DFT results

* reaction cyclo[C(CH3)N(CH3)SiN(CH3)]* → SiN(C(CH3)(NCH3))(CH3)* on Ru(10-11): rev-vdW-DF2 TS Si···N distance (bond cleavage) 2.24 Å, absolute value of the transition-state imaginary frequency, frozen slab 280 cm-1, Bader charge on the adsorbate in the transition state (net) -0.03 e, ZPE correction to Ea,fwd -0.03 eV